Computed values

Compound & Space group & System & Method & Remark & ⁹¹Zr quadrupole coupling constant C_Q [MHz] & net unpaired spin inside the atomic Voronoi polyhedron [electrons] \\
\hline
HfZrO4 & Pc & Sr on Hf's site next to Ta on Hf's site, polar orthorhombic phase, Hf and Zr in alternate (001) planes, charge 0, spin 1/2, about C1 symmetry, nucleus: Zr with 7 O at 2.03 to 2.29 Å, 4.01 Å from the atom with the most spin & PBEsol on HSE06 geometries & this charge is never the stable one & 22.9 & 0.010 \\